r²SCAN run on wurtzite GaN (P63mc), As on N's site next to Zn on Ga's site, charge +1, atom: Zn with 3 N at 1.94 Å and 1 As at 2.35 Å, part of the defect (remark: the ground state's spin is unsure) finished: net Bader charge on Zn in the ground state = 0.99 e